First-principles data

TiHf$_{2}$SnO$_{8}$ in P3m1 | DFT-PBE (remark: doubtful: it includes the strain energy of another functional's geometry) | energy of mixing from SnHf3O8 and SnTi3O8 in the P3m1 structure: -0.679 meV/atom